4H-SiC, Ni at the Si position (Ni_Si), 4H polytype, hexagonal (h) Si site, charge -1, 3 unpaired electrons, no free-carrier scattering, 1e20 defects/cm³, 300 K, relaxation-time approximation / PBEsol (partly with r²SCAN force constants) + T-matrix and Boltzmann transport (remark: the same calculation in r2SCAN missed its lab check on dopants that give free carriers; the defect's scattering is probably a little low; leaves out scattering by the defect's spin or reorientation; from a small supercell, whose images affect the defect strongly) / vibrational frequency below which modes carry 50% of the phonon heat flux 2.8 THz / phonon mean free path at 50% cumulative thermal conductivity 1300 nm